DFT (r2SCAN) predicts that LiBePO₄ in No. 146 has a modulus of rigidity (G) of 62 GPa and a Young modulus of 156 GPa.

DFT (r2SCAN) predicts that Ti₄BeN₂ in No. 63 has a modulus of rigidity (G) of 142 GPa and a Young modulus of 343 GPa.

r2SCAN+U gives Cu₂O(SO₄) in No. 70 a modulus of rigidity (G) of 39 GPa and a Young modulus of 104 GPa.

DFT (r2SCAN) gives V3BN4 in P63mc a modulus of rigidity (G) of 241 GPa and a Young modulus of 585 GPa.

r2SCAN+U gives TiVO₄ in No. 12 a modulus of rigidity (G) of 63 GPa and a Young modulus of 169 GPa.

r2SCAN+rVV10 gives Cs₄Rb₄AuTl₆In₅ in No. 148 a modulus of rigidity (G) of 8 GPa and a Young modulus of 21 GPa.

r2SCAN+rVV10 predicts that AuIn2Bi in P-3m1 has a modulus of rigidity (G) of 13 GPa and a Young modulus of 37 GPa.

r2SCAN+U predicts that MgV₂O₃ in No. 71 has a modulus of rigidity (G) of 109 GPa and a Young modulus of 272 GPa.

DFT (r2SCAN) predicts that Mn₃CoRu₄ in No. 194 has a modulus of rigidity (G) of 91 GPa and a Young modulus of 237 GPa.

r2SCAN+rVV10 gives Sc2O2(SeO3) in P21/c a modulus of rigidity (G) of 54 GPa and a Young modulus of 136 GPa.

r2SCAN+U predicts that Cu₂NiCl₆ in No. 12 has a modulus of rigidity (G) of 9 GPa and a Young modulus of 23 GPa.

DFT (r2SCAN) predicts that Na7AgPd4Te7Se in Cm has a modulus of rigidity (G) of 10 GPa and a Young modulus of 27 GPa.